Computed values

1. BaCaPdO3 in C2/m, monoclinic: r²SCAN energy separation between the two highest valence bands 0.02 eV
2. Y2OSe2 in Pnma, orthorhombic: r²SCAN energy separation between the two highest valence bands 0.12 eV
3. Ba2La2Si4O13 in P-1, triclinic: r²SCAN energy separation between the two highest valence bands 0.03 eV
4. MgNiF6 in R-3, rhombohedral: r2SCAN+U energy separation between the two highest valence bands 0.01 eV
5. RbBi(SCN)4 in P2_12_12, orthorhombic: r²SCAN energy separation between the two highest valence bands 0.00 eV
6. Li3SbS4 in I-42m, tetragonal: r²SCAN energy separation between the two highest valence bands 0.00 eV
7. Rb2K3Br5 in C2/m: r2SCAN+rVV10 energy separation between the two highest valence bands 0.00 eV
8. C11H13N5 in C2/c, monoclinic: r2SCAN+rVV10 energy separation between the two highest valence bands 0.00 eV
9. Li2TaSbO6 in R3, rhombohedral: r²SCAN energy separation between the two highest valence bands 0.00 eV
10. BaZrF6 in R-3, rhombohedral: r²SCAN energy separation between the two highest valence bands 0.01 eV
11. LiInW2O8 in C2/c, monoclinic: r²SCAN energy separation between the two highest valence bands 0.02 eV
12. RbNaZnTe2 in C2/c, monoclinic: r2SCAN+rVV10 energy separation between the two highest valence bands 0.01 eV
13. Th3P2N2 in R-3m, rhombohedral: r²SCAN energy separation between the two highest valence bands 0.10 eV
14. CaY2Si2S8 in Cc, monoclinic: r²SCAN energy separation between the two highest valence bands 0.00 eV
15. C3H12Li2N6O7S in C2/c: r2SCAN+rVV10 energy separation between the two highest valence bands 0.00 eV
16. Ag2BeGeO4 in I-4, tetragonal: r²SCAN energy separation between the two highest valence bands 0.08 eV
17. Cs3RbTl2H6 in P-3m1, trigonal: r2SCAN+rVV10 energy separation between the two highest valence bands 1.23 eV
18. C16H10N4O4 in P-1: r2SCAN+rVV10 energy separation between the two highest valence bands 0.02 eV
19. KLiTl2Cl8 in I-4, tetragonal: r2SCAN+rVV10 energy separation between the two highest valence bands 0.00 eV
20. C22H14F2 in P-1, triclinic: r2SCAN+rVV10 energy separation between the two highest valence bands 0.00 eV
21. Zr2NiRuSb2 in I-42d, tetragonal: r²SCAN energy separation between the two highest valence bands 0.14 eV
22. RbBe2Br5 in C2, monoclinic: r2SCAN+rVV10 energy separation between the two highest valence bands 0.00 eV
23. KNa2AsO4 in Pmn2_1, orthorhombic: r²SCAN energy separation between the two highest valence bands 0.00 eV
24. Sr2CaBN3 in P4/mmm: r²SCAN energy separation between the two highest valence bands 0.00 eV